First-principles data

With DFT (PBEsol), we obtain for NbW3 [Immm] a bulk modulus of 286 GPa.

With DFT (PBEsol), we obtain for Ba2Sb [I4/mmm] (-0.5% uniaxial strain along [110]) (remark: doubtful) a density of states within about 0.2 eV of the Fermi level of 0.693 states/eV per atom.

With HISS, we obtain for TaW3Mo4 [Pmmm, No. 47] (+0.75% biaxial strain parallel to (100)) a volume of 15.9 Å³ per atom.

With PET-OMat-S (machine-learned potential), we obtain for Fe3Zn [Cmmm, No. 65] a volume of 11.0 Å³ per atom.

With hybrid DFT (HSE06), we obtain for MgYRhCu [F-43m, No. 216] a calculated band gap of 0.00 eV.

With hybrid DFT (HSE06), we obtain for Cs2La2ZnCdSe6 [Amm2, No. 38] a calculated smallest direct gap of 3.063 eV.

Calculations on BeCd5Se2Te4 [P3m1] with DFT (PBEsol) (remark: doubtful: the gap is so narrow that the bands may be inverted) yield an electron effective mass of 0.06 electron masses.

Calculations on CdSiP2 chalcopyrite with DFT (r2SCAN) yield a lattice constant a of 5.694 Å, a lattice constant c of 10.48 Å, a density of 3.956 g/cm³, a mean distance to the nearest neighbour of 2.334 Å, a shortest distance from P to its first shell of neighbours of 2.256 Å and a longest distance from P to its first shell of neighbours of 2.567 Å. Experimentally, it has a = 5.678, c = 10.423 Å (tetragonal) and a density of 3.998 g/cm³ (X-ray).